Calculated properties

Formula & Functional & Remark & Activation energy from the adsorbed reactant [eV] \\
\hline
elementary step CH₃CH₂CH₂* + * → CH₃CH₂CH* + H* on Mo(110) & r²SCAN+rVV10//rev-vdW-DF2 & the same calculation in rev-vdW-DF2 missed its lab check & 0.63 \\
SiCl(CH₃)₂* dissociation into SiClCH₃* and CH₃* on Ru(0001) & r²SCAN+rVV10//rev-vdW-DF2 & the same calculation in rev-vdW-DF2 missed its lab check & 0.20 \\